DFT results

Crystal  Symmetry  System  Method  Remark  Result
slab model of the orthorhombic Pca21 HfO₂ (101) surface (free-standing, 8 cation layers)  -  bulk P along [001], H₂O surface density of 3 per 36 Å² on each of the two faces  r2SCAN+rVV10  not checked against measurements; it may have no barrier to the lower form; only metastable  mean bond distance to the cation for 1-coordinate H₂O on the negatively polarised face 2.26 Å; average Bader charge qB of H₂O attached to 1 cation on the negatively polarised face 0.01 e
2×1-reconstructed Si₀.₅Ge₀.₅(100) surface, one H per dimer atom  -  etch step (*Ge)2(*GeH)SiH + HCl(g) → (*Ge)2SiHCl + *GeH2 (HCl breaking the Si-Ge dimer bond), bonded neighbors of one Si in the initial state: H (1.49 Å), Ge (2.38 Å), Ge (2.39 Å), Ge (2.44 Å), lateral cell area 1.22 nm²  rev-vdW-DF2//r2SCAN+rVV10  not checked against measurements; one random arrangement of the alloy  initial-state adsorption energy E_ads (negative values indicate binding) -0.12 eV; energy of reaction, separated reactants to product -0.77 eV
surface reaction Al(C₂H₅)₃F(ads) + TiF₃(ads) → Al(C₂H₅)₂F(ads) + Ti(C₂H₅)F₃(ads) on Al-terminated Al₃Ti(110)  -  -  optB88-vdW//rev-vdW-DF2  this method puts whole depositions too far uphill  ΔE of reaction with adsorbates at infinite separation -0.69 eV
Si(100)-(2×1), with one H on each dimer atom  -  etch step (*Si)2(*SiH)SnF + HF(g) → (*Si)(*SiH)SnF2 + *SiH (HF breaking the Sn-Si back bond; Sn in place of the reacting Si atom), 1.18 nm² cell  RPBE//r2SCAN+rVV10  r2SCAN+rVV10 missed its lab check on barriers  forward barrier from the adsorbed state 1.51 eV; barrier height relative to the separated reactants 1.25 eV; reverse activation barrier 0.97 eV
dissociative electron attachment to gas-phase GeS₂ yielding GeS⁻ + S  -  -  CCSD(T)//ωB97X-D3(BJ)  not checked against measurements  thermodynamic threshold (T = 0 K) 2.02 eV
3C-carborundum  F4̄3m  v_Si, 3C host, spin-1/2 center with charge +1, roughly C_2v symmetric  r2SCAN on HSE06 geometries  a lower, rearranged state exists; the state is in doubt; may be spin-contaminated  sum of C atomic spin populations 0.96 electrons; sum of Si atomic spin populations 0.04 electrons
TS3 for B–O cleavage by H₃PO₄ in the B₂O₃ cluster model B(OH)₂-OB(OH)₂ in aqueous solution  -  3 further explicit waters, etchant at 1 mol/L, associative path; at this point: B-O breaks  B3LYP-D4/C-PCM  -  interatomic distance r(B-O) for the bond to the departing group 1.922 Å; magnitude of the imaginary frequency ν‡ 185 1/cm
Hf₀.₅Zr₀.₅O₂ (polar orthorhombic, No. 29) doped with Ge and Ti on 3.12% and 3.12% of the cation sites respectively  -  fully relaxed, one Hf₁₅Zr₁₅GeTiO₆₄ special quasirandom structure (SQS), single-domain, x_1 along the long axis and x_3 along P, with P referenced to fluorite  r2SCAN+rVV10  not checked against measurements  elastic stiffness C44 86 GPa; elastic stiffness C55 78 GPa; elastic stiffness C66 120 GPa
non-crystalline TiO₂ with 4.1 surface OH groups per square nanometer  -  reaction C5H7O2* + H2 → Hacac + H* at a full inhibitor layer of acetylacetone (enol) (bound by Hacac + OH* → C5H7O2* + H2O; 2.0 per nm²), at a gas pressure of 10 Pa, in a 1.46 nm² simulation cell  transition-state theory on optB88-vdW//r2SCAN+rVV10  r2SCAN+rVV10 missed its lab check on layers' densities and losses; one patch of a glass that a learned potential made; the loss may only thin the layer  log10 of the site-normalized net reaction rate in s⁻¹ at 150 °C, with competing channels neglected -20.4; log10 of the site-normalized net reaction rate in s⁻¹ at 250 °C, with competing channels neglected -14.9; log10 of the site-normalized net reaction rate in s⁻¹ at 350 °C, with competing channels neglected -11.3; log10 of the site-normalized net reaction rate in s⁻¹ at 450 °C, with competing channels neglected -8.8
Ag  No. 225  substitutional Be on the Ag site at the (111) intrinsic stacking fault  r2SCAN (VASP)  not checked against measurements  E_seg at the site nearest the fault plane, negative for binding -0.005 eV
TiSi2  Fddd  W on Si's site, with a the shortest axis and c the longest  GGA-PBEsol  not checked against measurements  E_f − E_f,min for W sites, Ti-rich limit bounded by zero native defect formation energy 0.57 eV; E_f − E_f,min for W sites, Si-rich limit bounded by zero native defect formation energy 5.86 eV; formation energy above that of the most favorable W site, for chemical potentials at the middle of their allowed range 3.21 eV
amorphous InGaZnO4 of low density (4.75 g/cm³)  -  O atom (neighbours Ga at 1.91 Å (which has 4 O), In at 2.05 Å (5 O), In at 2.25 Å (5 O), In at 2.65 Å (6 O)), defect-free, quenched sample 2  r2SCAN ΔSCF  not checked against measurements; a learned potential made the glass  ΔEB(O 1s) with respect to the pristine-film O average -0.05 eV